Calculated properties

Formula  Symmetry  System  Functional  Remark  Substitution energy E_sub [eV]
Pt1 S2 Se2 Sn1  P3m1  Bi on the Se site (site 1 of 2), 1 in 8  rSCAN  doubtful: it includes the strain energy of another functional's geometry  1.6
Co3 Ni1 Si8  Cmmm  Ru on the Co site (site 2 of 2), 1 in 6  PET-OMat-S (machine-learned potential)  -  0.8
ordered AlP0.4As0.6  R3m  Pb on the Al site (site 3 of 5), 1 in 15  LDA  doubtful: it includes the strain energy of another functional's geometry  2.3
ordered W0.5Mo0.5Te2  P-3m1  As on the Te site (site 3 of 4), 1 in 24  MACE-MPA-0 (machine-learned potential)  doubtful: it includes the strain energy of another functional's geometry  0.7
Ga5Al3Se8  P3m1  Si substituting for Al (site 2 of 3), 1 in 12  MACE-MPA-0 (machine-learned potential)  doubtful: it includes the strain energy of another functional's geometry  1.3
Mo2 Re1 S8 Ta1  Pmm2  N on the S site (next to 1 Mo and 2 Ta), 1 in 16  PET-OMAD-S (machine-learned potential)  doubtful: it includes the strain energy of another functional's geometry  1.2
alpha-Al2S3  P61  Cl substituting for S (site 2 of 3), 1 in 18  PBE  -  1.3
rock-salt TiN  Fm-3m  S substituting for N, 1 in 16  PBE  doubtful: it includes the strain energy of another functional's geometry  2.8
Hf1 Re1 S2 Se2  P-6m2  As on the S site, 1 in 8  PET-MAD-S 1.6 (machine-learned potential)  doubtful: it includes the strain energy of another functional's geometry  0.4
ordered In0.2Ga0.4Al0.4As  Cm  Sn on the As site (next to 3 Ga and 1 In), 1 in 15  PBEsol  -  1.3
lithium fluoride  -  H on the F site, 1 in 27  r2SCAN  -  5.5
Hg2SeTe  R3m  Cu substituting for Hg (next to 3 Se and 1 Te), 1 in 14  PET-OMAD-S+D3(BJ) (machine-learned potential)  -  0.5
moissanite-6H (silicon carbide)  -  Ga on the Si site (site 3 of 3), 1 in 24  PET-OMAD-S+D3(BJ) (machine-learned potential)  -  2.3
ordered Sc0.4In0.2Al0.4N  R-3m  Cd on the Al site, 1 in 8  MACE-MPA-0 (machine-learned potential)  -  4.4
C1 Hf1 N1 Nb1  R3m  Ti on the Hf site, 1 in 7  LDA  -  0.3
Ru2Co3Si5  P4/mmm  Ir substituting for Co (14-fold site), 1 in 12  PET-OMat-S (machine-learned potential)  -  0.3